Q: What does r2SCAN give for leonardsenite (MgAlF5·2H2O)?
A: The density-of-states mass of conduction electrons is 0.55 m_0, the NC (300 K) is 1e+19 cm^-3, the energy difference between the first and second conduction bands is 3.51 eV, the hole effective mass is 8.9 m_0, the DOS effective mass m*_DOS (holes) is 12 m_0 and the VB effective density of states at room temperature is 1e+21 cm^-3.

Q: What does r²SCAN+rVV10 give for C6H8N2O4 (P2_1/c)?
A: The density-of-states mass of conduction electrons is 11 m_0, the NC (300 K) is 8.7e+20 cm^-3, the energy difference between the first and second conduction bands is 0.00 eV, the hole effective mass is 5.2 m_0, the DOS effective mass m*_DOS (holes) is 5.4 m_0 and the VB effective density of states at room temperature is 3.2e+20 cm^-3.

Task: estimate the r²SCAN+rVV10 result for CeOI (P4/nmm).
Answer: density-of-states mass of conduction electrons 1.9 m_0, NC (300 K) 6.5e+19 cm^-3, E(next same-spin CB) − E(lowest CB) 0.08 eV, energy distance to the bottom of the conduction band of opposite spin 0.58 eV, hole effective mass 17 m_0 and DOS effective mass m*_DOS (holes) 7.8 m_0

Q: What does r2SCAN give for La2(HPO3)3 (Pnma)?
A: The density-of-states mass of conduction electrons is 38 m_0, the NC (300 K) is 6e+21 cm^-3, the energy difference between the first and second conduction bands is 0.00 eV, the hole effective mass is 5.1 m_0, the DOS effective mass m*_DOS (holes) is 7.9 m_0 and the VB effective density of states at room temperature is 5.5e+20 cm^-3.

Task: estimate the r2SCAN result for Pu3TlCs2O12 (C2/m).
Answer: density-of-states mass of conduction electrons 5.5 m_0, NC (300 K) 3.2e+20 cm^-3, E(next same-spin CB) − E(lowest CB) 0.03 eV, energy distance to the bottom of the conduction band of opposite spin 0.37 eV, hole effective mass 3.1 m_0 and DOS effective mass m*_DOS (holes) 2.2 m_0

Task: estimate the r2SCAN result for ZrAg2TeO6 (R-3).
Answer: density-of-states mass of conduction electrons 0.36 m_0, NC (300 K) 5.4e+18 cm^-3, energy difference between the first and second conduction bands 1.96 eV, hole effective mass 2.9 m_0, DOS effective mass m*_DOS (holes) 8.0 m_0 and VB effective density of states at room temperature 5.7e+20 cm^-3

Task: estimate the r2SCAN result for Na3Np3HfS8 (R-3m).
Answer: density-of-states mass of conduction electrons 0.32 m_0, NC (300 K) 4.5e+18 cm^-3, E(next same-spin CB) − E(lowest CB) 0.26 eV, energy distance to the bottom of the conduction band of opposite spin 0.44 eV, hole effective mass 1.2 m_0 and DOS effective mass m*_DOS (holes) 2.7 m_0

Q: What does r2SCAN give for RbAgS2O8 (P-1)?
A: The density-of-states mass of conduction electrons is 16 m_0, the NC (300 K) is 1.6e+21 cm^-3, the energy difference between the first and second conduction bands is 4.70 eV, the hole effective mass is 3.8 m_0, the DOS effective mass m*_DOS (holes) is 3.7 m_0 and the VB effective density of states at room temperature is 1.8e+20 cm^-3.

Q: What does r²SCAN+U give for Fe3Sr5F19 (Cc)?
A: The density-of-states mass of conduction electrons is 26 m_0, the NC (300 K) is 3.3e+21 cm^-3, the E(next same-spin CB) − E(lowest CB) is 0.02 eV, the DOS effective mass m*_DOS (holes) is 17 m_0, the VB effective density of states at room temperature is 1.8e+21 cm^-3 and the E(VB) − E(VB−1) in the spin channel of the valence-band maximum is 0.02 eV.

Q: What does r²SCAN+U+rVV10 give for FeRu2(CO)6Cl6·8H2O (P-1)?
A: The density-of-states mass of conduction electrons is 11 m_0, the NC (300 K) is 9.3e+20 cm^-3, the E(next same-spin CB) − E(lowest CB) is 0.00 eV, the energy distance to the bottom of the conduction band of opposite spin is 0.00 eV, the DOS effective mass m*_DOS (holes) is 15 m_0 and the VB effective density of states at room temperature is 1.4e+21 cm^-3.

Task: estimate the r²SCAN+U result for UCaLiBr6 (P-31c).
Answer: density-of-states mass of conduction electrons 7.1 m_0, NC (300 K) 4.7e+20 cm^-3, E(next same-spin CB) − E(lowest CB) 0.00 eV, energy distance to the bottom of the conduction band of opposite spin 0.46 eV, DOS effective mass m*_DOS (holes) 32 m_0 and VB effective density of states at room temperature 4.6e+21 cm^-3

Task: estimate the r2SCAN result for W3CrO12 (P1).
Answer: density-of-states mass of conduction electrons 9.5 m_0, NC (300 K) 7.4e+20 cm^-3, energy difference between the first and second conduction bands 0.01 eV, hole effective mass 3.2 m_0, DOS effective mass m*_DOS (holes) 4.7 m_0 and VB effective density of states at room temperature 2.5e+20 cm^-3

Task: estimate the r²SCAN+rVV10 result for Pt3Rb2Se4 (Fmmm).
Answer: density-of-states mass of conduction electrons 1.3 m_0, NC (300 K) 3.9e+19 cm^-3, energy difference between the first and second conduction bands 0.56 eV, hole effective mass 0.73 m_0, DOS effective mass m*_DOS (holes) 0.76 m_0 and VB effective density of states at room temperature 1.7e+19 cm^-3

Q: What does r2SCAN give for CsRuS2O8 (R-3)?
A: The density-of-states mass of conduction electrons is 14 m_0, the NC (300 K) is 1.4e+21 cm^-3, the E(next same-spin CB) − E(lowest CB) is 1.40 eV, the hole effective mass is 14 m_0, the DOS effective mass m*_DOS (holes) is 12 m_0 and the VB effective density of states at room temperature is 1e+21 cm^-3.

Task: estimate the r2SCAN result for Rb2SrSnO4 (I-4).
Answer: density-of-states mass of conduction electrons 0.44 m_0, NC (300 K) 7.3e+18 cm^-3, energy difference between the first and second conduction bands 3.45 eV, hole effective mass 8.1 m_0, DOS effective mass m*_DOS (holes) 17 m_0 and VB effective density of states at room temperature 1.7e+21 cm^-3

Q: What does r²SCAN+rVV10 give for PaTlS3 (R-3)?
A: The density-of-states mass of conduction electrons is 5.4 m_0, the NC (300 K) is 3.1e+20 cm^-3, the energy difference between the first and second conduction bands is 0.03 eV, the hole effective mass is 0.84 m_0, the DOS effective mass m*_DOS (holes) is 0.84 m_0 and the VB effective density of states at room temperature is 1.9e+19 cm^-3.

Task: estimate the r²SCAN+U result for VMnBiO5 (P-1).
Answer: density-of-states mass of conduction electrons 4.2 m_0, NC (300 K) 2.1e+20 cm^-3, E(next same-spin CB) − E(lowest CB) 0.00 eV, hole effective mass 24 m_0, DOS effective mass m*_DOS (holes) 13 m_0 and VB effective density of states at room temperature 1.2e+21 cm^-3

Q: What does r²SCAN+rVV10 give for CdAgCsCl4 (P2_1/m)?
A: The density-of-states mass of conduction electrons is 0.46 m_0, the NC (300 K) is 7.8e+18 cm^-3, the energy difference between the first and second conduction bands is 1.39 eV, the hole effective mass is 2.6 m_0, the DOS effective mass m*_DOS (holes) is 7.1 m_0 and the VB effective density of states at room temperature is 4.8e+20 cm^-3.

Task: estimate the r2SCAN result for UEu6O12 (R-3).
Answer: density-of-states mass of conduction electrons 5.9 m_0, NC (300 K) 3.6e+20 cm^-3, E(next same-spin CB) − E(lowest CB) 0.01 eV, energy distance to the bottom of the conduction band of opposite spin 1.02 eV, hole effective mass 7.1 m_0 and DOS effective mass m*_DOS (holes) 9.2 m_0

Q: What does r²SCAN+U+rVV10 give for NpCoI6 (C2/m)?
A: The density-of-states mass of conduction electrons is 7.8 m_0, the NC (300 K) is 5.4e+20 cm^-3, the E(next same-spin CB) − E(lowest CB) is 0.01 eV, the hole effective mass is 4.0 m_0, the DOS effective mass m*_DOS (holes) is 6.3 m_0 and the VB effective density of states at room temperature is 3.9e+20 cm^-3.

Task: estimate the r2SCAN result for YSrSe2F (P4/nmm).
Answer: density-of-states mass of conduction electrons 0.82 m_0, NC (300 K) 1.9e+19 cm^-3, energy difference between the first and second conduction bands 0.53 eV, hole effective mass 1.4 m_0, DOS effective mass m*_DOS (holes) 11 m_0 and VB effective density of states at room temperature 9.1e+20 cm^-3

Task: estimate the r²SCAN+rVV10 result for Ba5Cu2S6 (Pbam).
Answer: density-of-states mass of conduction electrons 0.51 m_0, NC (300 K) 9.2e+18 cm^-3, energy difference between the first and second conduction bands 0.20 eV, hole effective mass 2.5 m_0, DOS effective mass m*_DOS (holes) 2.7 m_0 and VB effective density of states at room temperature 1.1e+20 cm^-3

Q: What does r²SCAN+rVV10 give for Rb5KCl6 (C2/m)?
A: The density-of-states mass of conduction electrons is 0.43 m_0, the NC (300 K) is 7.1e+18 cm^-3, the energy difference between the first and second conduction bands is 1.84 eV, the hole effective mass is 3.9 m_0, the DOS effective mass m*_DOS (holes) is 8.8 m_0 and the VB effective density of states at room temperature is 6.5e+20 cm^-3.

Task: estimate the r2SCAN result for ScBiF6 (R-3).
Answer: density-of-states mass of conduction electrons 2.3 m_0, NC (300 K) 9e+19 cm^-3, energy difference between the first and second conduction bands 0.11 eV, hole effective mass 1.4 m_0, DOS effective mass m*_DOS (holes) 1.4 m_0 and VB effective density of states at room temperature 4.4e+19 cm^-3

Q: What does r2SCAN give for Sr3In2(PO4)4 (P21/c)?
A: The density-of-states mass of conduction electrons is 0.51 m_0, the NC (300 K) is 9.2e+18 cm^-3, the energy difference between the first and second conduction bands is 1.28 eV, the hole effective mass is 15 m_0, the DOS effective mass m*_DOS (holes) is 13 m_0 and the VB effective density of states at room temperature is 1.1e+21 cm^-3.

Q: What does r²SCAN+rVV10 give for Sr2SiSe2S2 (P2_1/m)?
A: The density-of-states mass of conduction electrons is 0.83 m_0, the NC (300 K) is 1.9e+19 cm^-3, the energy difference between the first and second conduction bands is 0.31 eV, the hole effective mass is 0.81 m_0, the DOS effective mass m*_DOS (holes) is 0.94 m_0 and the VB effective density of states at room temperature is 2.3e+19 cm^-3.

Q: What does r²SCAN+U give for IrNiF6 (R-3)?
A: The density-of-states mass of conduction electrons is 14 m_0, the NC (300 K) is 1.4e+21 cm^-3, the E(next same-spin CB) − E(lowest CB) is 2.26 eV, the energy distance to the bottom of the conduction band of opposite spin is 2.39 eV, the hole effective mass is 9.0 m_0 and the DOS effective mass m*_DOS (holes) is 14 m_0.

Task: estimate the r²SCAN+U+rVV10 result for NiHgCl5 (C2/c).
Answer: density-of-states mass of conduction electrons 2.4 m_0, NC (300 K) 9.6e+19 cm^-3, E(next same-spin CB) − E(lowest CB) 1.46 eV, hole effective mass 4.9 m_0, DOS effective mass m*_DOS (holes) 6.8 m_0 and VB effective density of states at room temperature 4.4e+20 cm^-3

Q: What does r2SCAN give for nitratine (sodium nitrate)?
A: The density-of-states mass of conduction electrons is 3.0 m_0, the NC (300 K) is 1.3e+20 cm^-3, the energy difference between the first and second conduction bands is 0.28 eV, the hole effective mass is 8.6 m_0, the DOS effective mass m*_DOS (holes) is 31 m_0 and the VB effective density of states at room temperature is 4.4e+21 cm^-3.

Q: What does r2SCAN give for MnGeOTe (P21/m)?
A: The density-of-states mass of conduction electrons is 1.3 m_0, the NC (300 K) is 3.8e+19 cm^-3, the E(next same-spin CB) − E(lowest CB) is 0.00 eV, the hole effective mass is 0.37 m_0, the DOS effective mass m*_DOS (holes) is 0.73 m_0 and the VB effective density of states at room temperature is 1.6e+19 cm^-3.

Task: estimate the r2SCAN result for SnCdCaO4 (Imma).
Answer: density-of-states mass of conduction electrons 0.34 m_0, NC (300 K) 5e+18 cm^-3, energy difference between the first and second conduction bands 3.06 eV, hole effective mass 2.4 m_0, DOS effective mass m*_DOS (holes) 4.6 m_0 and VB effective density of states at room temperature 2.4e+20 cm^-3

Task: estimate the r²SCAN+rVV10 result for LaPTe (Pnma).
Answer: density-of-states mass of conduction electrons 1.6 m_0, NC (300 K) 5.3e+19 cm^-3, energy difference between the first and second conduction bands 0.00 eV, hole effective mass 1.6 m_0, DOS effective mass m*_DOS (holes) 5.9 m_0 and VB effective density of states at room temperature 3.6e+20 cm^-3